DFT results

ordered Sc0.25Al0.75N (P-43m, #215) by r2SCAN -> Debye temperature from elastic constants 764.9 K